Si3N4(0001) (β phase, NH2: 6.0 nm⁻², NH: 6.0 nm⁻²), surface N atom (bonded to 2 H and Si, and to Al of the adsorbate; donating an H bond to N; level with the adsorbate-free surface's top heavy atom; one of 2 alike) beside the adsorbed product of the step N-H* + AlMe2(OiPr) → N-AlMe(OiPr)* + CH4, adsorbed at a surface density of 0.67 × 10¹⁴ per cm² by r2SCAN ΔSCF on r2SCAN+rVV10 geometries (remark: its lab check passed, but had no case like this; the product may have lower forms) -> N 1s BE (vs. E_vac of the adsorbate-free surface, one-point calibration to experiment) 402.75 eV, N 1s core-level shift with respect to the substrate line 2.33 eV, N 1s initial-state shift vs. the substrate line 1.52 eV, final-state term of ΔE_B(N 1s) relative to the substrate peak 0.81 eV
gaseous GeBrI2, name: bromodiiodogermyl radical by B2GP-PLYP-D3(BJ)//ωB97X-D3(BJ) (remark: not checked against measurements) -> vertical IE 8.39 eV, adiabatic ionization energy (AIE) 7.68 eV, adiabatic electron affinity (AEA) 3.72 eV
elementary step Ru(CO)5* → Ru(CO)4* + CO* on the Ru/Si-terminated (110) surface of RuSi in the CsCl structure type by rev-vdW-DF2 (remark: this method missed its lab check; it probably has a faster way to split; further bonds break past the saddle) -> forward activation barrier from the adsorbed reactant 0.22 eV, saddle-point energy with respect to the gaseous reactant -1.82 eV
InGaZnO4 (space group P2/m), Li_Zn-N_O associate, Ga and Zn ordered in rows, charge +1, spin 1/2, on the O site with 2 Ga and 2 Zn at a mean 2.03 Å, about C1 symmetry, nucleus: In with 6 O at 2.09 to 2.28 Å, 3.02 Å from the atom with the most spin by HSE06 (remark: this charge is never the stable one; the isotropic part lacks core polarization) -> Fermi contact hyperfine parameter a of ¹¹⁵In -32.8 MHz, ¹¹⁵In dipolar hyperfine coupling T (A∥ = A_iso + 2T) 0.83 MHz
two-step thermal ALD of Rh on Rh(211), with a [RhCl(PF3)2]2 dose followed by a HCOOH dose, doses: 10 Pa for 2 s then 100 Pa for 10 s, with 5 s purges by a mean-field microkinetic model on optB88-vdW//rev-vdW-DF2 (worse than guessing on published processes) (remark: this model missed its lab check; every site acts as a step edge in the model; self-limited growth) -> net growth per cycle of rhodium at a deposition temperature of 100 °C 7.5 atoms/nm², net growth per cycle of rhodium at a deposition temperature of 200 °C 8.5 atoms/nm², net growth per cycle of rhodium at a deposition temperature of 300 °C 8.7 atoms/nm²
amorphous In-Ga mixed oxide with a molar In-to-Ga ratio of 3:1, O atom (bonded to 3 In; 3.33 Å from the defect) at an O vacancy holding one H (charge +1; as H on metal; the missing O was bonded to 3 In and 1 Ga; nearest metals Ga at 1.7 Å, In at 2.2 Å, In at 2.5 Å, Ga at 3.3 Å and In at 3.4 Å) by r²SCAN (remark: such values missed their lab check; a learned potential made the glass) -> ¹⁷O quadrupolar coupling constant C_Q 4.12 MHz, asymmetry parameter η of the electric field gradient tensor 0.85
2×1-reconstructed Si0.5Ge0.5(100) surface, one H per dimer atom, etch step (*Ge)Ge(OH)3 + H2O(g) → *GeH + Ge(OH)4(g) (H2O breaking the last Ge-Ge back bond; once the site has reacted with 2 H2O), cell area 1.22 nm² by transition-state theory on ωB97M-V//r2SCAN+rVV10 with a CCSD(T) cluster correction (remark: r2SCAN+rVV10 missed its lab check on barriers; one random arrangement of the alloy) -> log10 of the reaction rate per free site (s⁻¹) from the gas at 1 Torr and 25 °C -24.4, log10 of the reaction rate per free site (s⁻¹) from the gas at 1 Torr and 250 °C -13.3, log10 of the reaction rate per free site (s⁻¹) from the gas at 1 Torr and 600 °C -7.3, log10 of the unimolecular rate constant in s⁻¹ at 25 °C, adsorbed state to transition state -20.4, log10 of the unimolecular rate constant in s⁻¹ at 250 °C, adsorbed state to transition state -6.7, log10 of the unimolecular rate constant in s⁻¹ at 600 °C, adsorbed state to transition state 0.6
α-cristobalite SiO2 (101) with silanol number α_OH = 4.9 nm⁻² (single silanols), F atom (bonded to Sn; accepting an H bond from O; one of 2 alike) of intact adsorbed SnF4, adsorbed at a surface density of 0.61 × 10¹⁴ per cm² by PBEsol ΔSCF on r2SCAN+rVV10 geometries (remark: its lab check passed, but had no case like this) -> F 1s BE (vs. E_vac of the adsorbate-free surface, one-point calibration to experiment) 690.94 eV
reaction GaCl(PH3)(g) → GaCl(g) + PH3(g) by PBE0-D3(BJ)//ωB97X-D3(BJ) (remark: not checked against measurements) -> bond dissociation energy D_0 0.19 eV
aqueous cleavage of the Si-Si bond of SiH(OSiH3)2-SiH3 (a cluster model of silicon's native oxide) by F⁻, associative attack at 1 molar etchant, with 3 more water molecules included explicitly by B3LYP-D4/C-PCM (remark: this method missed its lab check; B3LYP-D4 and ωB97M-V disagree, so the saddle may be misplaced) -> Gibbs free energy at 25 °C of the upper point relative to the lower point (points taken from the ωB97M-V barrier) 85.3 kJ/mol
amorphous In-Ga-Zn oxide (In:Ga:Zn = 3:1:2), Zn atom (bonded to 4 O; 2.91 Å from the defect) at an O vacancy (charge 0; the missing O was bonded to 1 In, 1 Ga and 2 Zn; nearest metals Ga at 1.7 Å, In at 1.9 Å, Zn at 2.4 Å, Zn at 2.9 Å and Zn at 2.9 Å) by r²SCAN (remark: not checked against measurements; a learned potential made the glass; includes a lasting rearrangement of the glass; with the core hole its sign may differ) -> initial-state contribution to the Zn 1s binding energy shift from the average over Zn atoms in the defect-free film -0.21 eV, defect-induced initial-state shift in the Zn 1s binding energy of the same atom -0.01 eV
gas-phase dissociation Rh(thd)(CO)⁻ → Rh(CO) + thd⁻, thd: 2,2,6,6-tetramethyl-3,5-heptanedionato by ωB97M-V//ωB97X-D3(BJ) (remark: not checked against measurements) -> D(0 K) 2.12 eV